{"formula": "spinel MgHo2Se4", "xc": "r²SCAN+rVV10", "mean on site force constant (Ho) [N/m]": 131, "mean on site force constant (Mg) [N/m]": 80, "mean on site force constant (Se) [N/m]": 103}
{"formula": "Ag3SeO3F3", "sg": "R3, no. 146", "case": "valence-band holes", "xc": "r²SCAN+SOC", "remark": "The undoped crystal's own electrons and holes change the coefficient by 10 μV/K or more up to 10²¹ per cm³ at 300 K, up to 10²¹ at 600 K and up to 10²¹ at 900 K, and the second set's often at heavier doping and lower temperature too. Those values, of which some even have their sign reversed, hang on the overlap, and on giving electrons and holes the same relaxation time. r2SCAN can close a real gap. HSE06 gives these bands a gap of 0.95 eV; The holes are so heavy that they may hop rather than move in bands, which the calculation assumes", "Seebeck coefficient at 600 K (doping 1e+18 per cm³) [μV/K]": -57, "Seebeck coefficient at 600 K (doping 1e+19 per cm³) [μV/K]": -57, "Seebeck coefficient at 600 K (doping 1e+20 per cm³) [μV/K]": -50, "Seebeck coefficient at 600 K (doping 1e+21 per cm³) [μV/K]": 24}
{"formula": "BaAg2GeS4", "sg": "I-42m", "case": "electrons", "xc": "HSE06+SOC", "Seebeck coefficient at 300 K (doping 1e+18 per cm³) [μV/K]": -310, "Seebeck coefficient at 300 K (doping 1e+19 per cm³) [μV/K]": -133, "Seebeck coefficient at 300 K (doping 1e+20 per cm³) [μV/K]": -36}
{"formula": "TiS2", "sg": "R-3m, no. 166", "case": "S 2p level, reference: 2H-TaS2, in space group 194", "xc": "r²SCAN", "binding energy from the valence band top [eV]": 160.72, "binding energy shift [eV]": -0.09, "initial state part of the shift [eV]": -0.17, "screening part of the shift [eV]": 0.08}